crystal  space group  system  method  result
PtTi2Te4  P2/m  -  r²SCAN+rVV10  crystallographic density Dx 7.22 g/cc; ΔE vs. competing phases 87 meV atom⁻¹; cohesion energy 4.42 eV atom⁻¹; N(EF) 0.50 per eV per atom
cubic thallium orthosilicate  P213, No. 198  -  HSE06  calculated electronic band gap 3.3 eV
orthorhombic Y4MnN5  Cmcm, No. 63  -  r2SCAN  net magnetization 0.0 μ_B/atom
trigonal FeAlGe2  P-3m1, No. 164  -  r2SCAN  ΔEf -0.1 eV atom⁻¹
tetragonal Cu3InAlBi3  P4/nmm, No. 129  -  r²SCAN+rVV10  crystallographic density Dx 9.13 g/cc; ΔE vs. competing phases 177 meV atom⁻¹; cohesion energy 3.23 eV atom⁻¹; N(EF) 0.36 per eV per atom
GaTa3N6  Ia-3  -  r2SCAN  calculated electronic band gap 0.6 eV
Cu2SiO4  I41/amd  -  r²SCAN+U  crystallographic density Dx 5.41 g/cc; ΔE vs. competing phases 107 meV atom⁻¹
orthorhombic Ti6CrFe5N2  Imma, No. 74  -  r2SCAN  net magnetization 0.4 μ_B/atom
monoclinic Co2Mn5S8  Cm, No. 8  -  r2SCAN  crystallographic density Dx 3.47 g/cc; ΔE vs. competing phases 113 meV atom⁻¹; cohesion energy 4.09 eV atom⁻¹
tetragonal ScTiSi  I4/mmm, No. 139  -  r2SCAN  site magnetic moment (max.) 0.84 μ_B; magnetization 0.33 T; unsigned degree of spin polarisation at EF 24 %; energy advantage of parallel spin alignment over the best alternative arrangement 25 meV per magnetic atom
MnO2  I4/m  (130) surface  r²SCAN+U  surface energy γ 1.1 J/m²
Mo4Ir5Ge  P2/m  no spin  r2SCAN  crystallographic density Dx 16.05 g/cc; cohesion energy 6.47 eV atom⁻¹; N(EF) 0.559 per eV per atom